DFT results

- gas-phase reaction B(iPr)Cl2 → BHCl2 + propene: r2SCAN-D4//PBE0-D3(BJ) (remark: the same calculation in ωB97M-V missed its lab check) ΔH^‡(298 K), single step 162.8 kJ/mol
- hexagonal TiB2, r2SCAN-optimized geometry: LAK + Boltzmann transport with a constant mean free path (remark: not checked against measurements) Δρ_⊥/ρ_0 (orbital, averaged over three axes, Bλ = 100 T·nm) 2.5 %, Δρ_⊥/ρ_0 (orbital, averaged over three axes, Bλ = 1000 T·nm) 92 %, longitudinal orbital MR ratio [ρ(B) − ρ(0)]/ρ(0) at Bℓ = 100 T nm, three-axis mean 1.9 %, longitudinal orbital MR ratio [ρ(B) − ρ(0)]/ρ(0) at Bℓ = 1000 T nm, three-axis mean 49 %
- Ni/NiSi2(111) adlayer system with atomic Ni on the Si termination, lateral cell area: 1.15 nm²: optB88-vdW//rev-vdW-DF2 (remark: not checked against measurements; the surface itself rearranges; may be far too high, as forms that rebuild the surface were set aside) mean formation energy per adsorbate at 23.4 per nm², against Ni(s) -0.03 eV
- an isolated pair of neutral H and Cs atoms, lowest electronic state found, relative to the separate atoms: scalar-relativistic LDA (remark: not checked against measurements) interaction energy at a separation of 0.05 Å 10208.9 eV, interaction energy at a separation of 0.07 Å 6370.7 eV, interaction energy at a separation of 0.1 Å 3698.3 eV, interaction energy at a separation of 0.125 Å 2566.7 eV, interaction energy at a separation of 0.15 Å 1884.6 eV, interaction energy at a separation of 0.2 Å 1133.4 eV
- substrate-free HfO2 film 8 cation layers thick, cut parallel to the (110) plane of the monoclinic P21/c crystal, 38 Å² surface cell, 1 HF added to each of the top and bottom faces: r2SCAN+rVV10 (remark: not checked against measurements) average Bader charge per cation in cation layer 1 from each surface, both sides averaged 2.63 e, average Bader charge per cation in cation layer 2 from each surface, both sides averaged 2.66 e, average Bader charge per cation in cation layer 3 from each surface, both sides averaged 2.65 e, average Bader charge per cation in cation layer 4 from each surface, both sides averaged 2.65 e
- diamond cubic Si [Fd-3m], In on Si's site next to Zn on Si's site, charge 0, spin 1/2, about Cs symmetry, nucleus: Si with 4 Si at 2.36 to 2.37 Å, 3.82 Å from the atom with the most spin, mean of 2 alike: PBEsol on HSE06 geometries (remark: the cell is far too small for this state; the isotropic part lacks core polarization) ²⁹Si Fermi contact term -4.06 MHz, silicon-29 dipolar hyperfine coupling constant (A∥ − A_iso)/2 -2.05 MHz
- gas-phase reaction Ta(OMe)5 + H2S → Ta(OMe)4(SH) + MeOH: r2SCAN-D4//PBE0-D3(BJ) (remark: not checked against measurements) reaction enthalpy ΔH_r at T = 298 K 19.7 kJ/mol
- HI* → H* + I* on Al/Rh-terminated RhAl(110): r2SCAN+rVV10//rev-vdW-DF2 (remark: the same calculation in rev-vdW-DF2 missed its lab check; the saddle is mainly another motion than the bond's breaking) transition-state energy relative to the adsorbed reactant 0.01 eV, apparent activation barrier, referenced to the gas-phase reactant -0.75 eV